## Fr3Ca2I7 (I4/mmm)
r²SCAN+rVV10 results
electrons per atom (filled shells, I 5p): 5.7
band centre from the valence band top (filled shells, I 5p): -1.04 eV

## Y2Ir4Ga3Ge (P-4m2)
r2SCAN results
electrons per atom (filled shells, Y 4d): 1.8
band centre from the Fermi level (filled shells, Y 4d): -2.90 eV
electrons per atom (filled shells, Ir 5d): 8.1
band centre from the Fermi level (filled shells, Ir 5d): -2.80 eV
electrons per atom (filled shells, Ga 4s): 1.1
band centre from the Fermi level (filled shells, Ga 4s): -7.36 eV

## Cs2KGa9 (I-4m2)
r2SCAN results
electrons per atom (filled shells, Cs 5p): 5.9
band centre from the valence band top (filled shells, Cs 5p): -9.91 eV
electrons per atom (filled shells, K 3p): 6.0
band centre from the valence band top (filled shells, K 3p): -15.74 eV
electrons per atom (filled shells, Ga 4s): 1.1
band centre from the valence band top (filled shells, Ga 4s): -6.16 eV

## Sc2NiIn (P4/mmm)
r2SCAN results
electrons per atom (filled shells, In 5p): 2.5
band centre from the Fermi level (filled shells, In 5p): -2.63 eV

## C21H24O8S2 (P1)
r²SCAN+rVV10 results
electrons per atom (filled shells, C 2p): 2.8
band centre from the valence band top (filled shells, C 2p): -4.34 eV
electrons per atom (filled shells, H 1s): 0.7
band centre from the valence band top (filled shells, H 1s): -4.96 eV
electrons per atom (filled shells, O 2p): 4.6
band centre from the valence band top (filled shells, O 2p): -3.36 eV

## AgAu4Zn3 (I4/mmm)
r2SCAN results
electrons per atom (filled shells, Ag 4d): 9.9
band centre from the Fermi level (filled shells, Ag 4d): -4.93 eV
electrons per atom (filled shells, Au 5d): 9.8
band centre from the Fermi level (filled shells, Au 5d): -4.92 eV
electrons per atom (filled shells, Zn 3d): 10
band centre from the Fermi level (filled shells, Zn 3d): -7.82 eV

## Ba2AgBiO6 (C2/m)
r2SCAN results
electrons per atom (filled shells, Ag 4d): 9.1
band centre from the valence band top (filled shells, Ag 4d): -3.76 eV
electrons per atom (filled shells, Ba 5p): 5.9
band centre from the valence band top (filled shells, Ba 5p): -10.30 eV
electrons per atom (filled shells, Bi 6s): 1.0
band centre from the valence band top (filled shells, Bi 6s): -8.68 eV

## CuMnRhO6 (C2/c)
r²SCAN+U results
electrons per atom (filled shells, O 2p): 4.8
band centre from the valence band top (filled shells, O 2p): -3.33 eV

## BaPdSnSb (Cmcm)
r²SCAN+rVV10 results
electrons per atom (filled shells, Sn 5p): 2.9
band centre from the Fermi level (filled shells, Sn 5p): -2.62 eV
electrons per atom (filled shells, Sb 5s): 1.7
band centre from the Fermi level (filled shells, Sb 5s): -9.43 eV
electrons per atom (filled shells, Sb 5p): 3.9
band centre from the Fermi level (filled shells, Sb 5p): -2.79 eV

## Ti4InSiN2 (P-6m2)
r2SCAN results
electrons per atom (filled shells, Si 3p): 2.9
band centre from the Fermi level (filled shells, Si 3p): -3.70 eV
electrons per atom (filled shells, N 2p): 4.1
band centre from the Fermi level (filled shells, N 2p): -5.70 eV

## BaAuIn (P-62m)
r2SCAN results
electrons per atom (filled shells, In 5p): 2.5
band centre from the Fermi level (filled shells, In 5p): -2.14 eV

## C11H18N2Sn (P-1)
r²SCAN+rVV10 results
electrons per atom (filled shells, N 2p): 3.6
band centre from the valence band top (filled shells, N 2p): -4.42 eV
electrons per atom (filled shells, H 1s): 0.6
band centre from the valence band top (filled shells, H 1s): -6.08 eV
electrons per atom (filled shells, Sn 5s): 1.0
band centre from the valence band top (filled shells, Sn 5s): -7.63 eV